Computed values

Within r2SCAN, K₂InF₅ (P4/mmm) (remark: doubtful) is found to have an orientationally averaged effective hole mass (harmonic average) of 3.723 m0.
Li₂HgSiSe₄ (I4̄2m) was studied in rMS-RPBEl, where its orientationally averaged effective hole mass (harmonic average) equals 1.447 m0.
Within PBEsol, BeCuP (R3̄m) is found to have an orientationally averaged effective hole mass (harmonic average) of 0.222 m0, a Hill shear modulus of 57.90 GPa, a Hill-averaged Young's modulus of 150.9 GPa, a c11 of 214.1 GPa and a c12 of 97.36 GPa.
La₂Bi₂O₄SeS (Pm) was studied in PBEsol (remark: doubtful), where its orientationally averaged effective hole mass (harmonic average) equals 0.905 m0.
Within OFR2, ScGa4AlAs6 (P3m1) is found to have an orientationally averaged effective hole mass (harmonic average) of 0.237 m0.
Within r²SCAN+D4, AuNCO (Cmcm) (remark: doubtful) is found to have an orientationally averaged effective hole mass (harmonic average) of 0.494 m0.
Be₃ZnS₂Se₂ (R3m) was studied in WC, where its orientationally averaged effective hole mass (harmonic average) equals 0.423 m0.
NaCaP (P6̄2m) was studied in TASK, where its orientationally averaged effective hole mass (harmonic average) equals 0.717 m0.
Within PBEsol, MgGeTe₂ (R3̄m) (remark: doubtful: the gap is so narrow that the bands may be inverted) is found to have an orientationally averaged effective hole mass (harmonic average) of 0.572 m0.
MgCdGe2P3As (P1) was studied in HISS, where its orientationally averaged effective hole mass (harmonic average) equals 0.274 m0, its Hill shear modulus equals 39.65 GPa, its Hill-averaged Young's modulus equals 101.3 GPa, its frequency of the highest optical mode at Γ in the computed cell equals 403.1 1/cm, its Cd₂Ge₂P₃As–Mg₂Ge₂P₃As mixing energy (C2 endmembers as reference) equals -2.129 meV/atom and its polycrystalline Poisson's ratio ν (Hill average) equals 0.278.
KAuICl (R3m) was studied in r2SCAN, where its orientationally averaged effective hole mass (harmonic average) equals 1.621 m0, its c11 equals 8.73 GPa, its c12 equals 7.25 GPa, its c13 equals 9.73 GPa and its c33 equals 25.15 GPa.
MgBe₂ZnSe₄ (P4̄2m) was studied in PBEsol, where its orientationally averaged effective hole mass (harmonic average) equals 0.368 m0, its Hill shear modulus equals 30.78 GPa, its Hill-averaged Young's modulus equals 79.90 GPa, its c11 equals 90.62 GPa and its c12 equals 50.91 GPa.
Within mBEEF, Ba₂SrO₃ (P3̄m1) is found to have an orientationally averaged effective hole mass (harmonic average) of 1.777 m0.
Within r2SCAN, SrSnS₂ (Cm) is found to have an orientationally averaged effective hole mass (harmonic average) of 0.163 m0.
CsKTl₂O₂ (Cm) was studied in N12 (remark: doubtful), where its orientationally averaged effective hole mass (harmonic average) equals 2.576 m0.
Cu2HgBr2I2 (P1) was studied in WC, where its orientationally averaged effective hole mass (harmonic average) equals 0.567 m0, its Hill shear modulus equals 7.08 GPa, its Hill-averaged Young's modulus equals 19.05 GPa, its polycrystalline Poisson's ratio ν (Hill average) equals 0.344 and its longitudinal wave speed cL in a polycrystal equals 2.235 km/s.
Al6WO12 (R-3) was studied in r²SCAN+D3(BJ), where its orientationally averaged effective hole mass (harmonic average) equals 1.012 m0.
Within PBEsol, BiSbS2O6F2 (Pm) (remark: doubtful) is found to have an orientationally averaged effective hole mass (harmonic average) of 2.069 m0.
Within r²SCAN+D4, CaAsPN₄ (Cc) is found to have an orientationally averaged effective hole mass (harmonic average) of 1.657 m0.
Cu₂ZrS₃ (C2/m) was studied in HISS, where its orientationally averaged effective hole mass (harmonic average) equals 0.788 m0.
NaScCu2Cl6 (R-3) was studied in AM05 (remark: doubtful), where its orientationally averaged effective hole mass (harmonic average) equals 2.887 m0.
RbLiTeI₆ (P312) was studied in PBEsol (remark: doubtful), where its orientationally averaged effective hole mass (harmonic average) equals 1.356 m0.
Within AM05, K2NaInI4 (P2/m) is found to have an orientationally averaged effective hole mass (harmonic average) of 1.180 m0.
CaScPO (Pmma) was studied in r2SCAN (remark: doubtful: the gap is so narrow that the bands may be inverted), where its orientationally averaged effective hole mass (harmonic average) equals 0.158 m0.
BaZrV₂O₈ (P3̄m1) was studied in r2SCAN (remark: doubtful), where its orientationally averaged effective hole mass (harmonic average) equals 2.119 m0.
Within LDA+U, BaSrZnTeO₆ (F4̄3m) (remark: doubtful) is found to have an orientationally averaged effective hole mass (harmonic average) of 1.101 m0.
Mo2SSe2Te (Pm) was studied in MVS, where its orientationally averaged effective hole mass (harmonic average) equals 1.012 m0.
GePtO₄ (I4₁md) was studied in vdW-DF-C09, where its orientationally averaged effective hole mass (harmonic average) equals 1.772 m0.
Ba₂AuP (Fm3̄m) was studied in LDA, where its orientationally averaged effective hole mass (harmonic average) equals 0.193 m0, its Hill shear modulus equals 26.58 GPa, its Hill-averaged Young's modulus equals 67.46 GPa, its c11 equals 89.15 GPa and its c12 equals 28.46 GPa.
Within TPSS, Ca₂MgPAs (Cmc2₁) is found to have an orientationally averaged effective hole mass (harmonic average) of 1.105 m0.
Within PBEsol+D3(BJ)+U, Mg₃CdO₄ (R3̄m) (remark: doubtful) is found to have an orientationally averaged effective hole mass (harmonic average) of 0.947 m0.
AgGaSnO₄ (I4̄) was studied in rVV10 (remark: doubtful: the gap is so narrow that the bands may be inverted), where its orientationally averaged effective hole mass (harmonic average) equals 2.928 m0.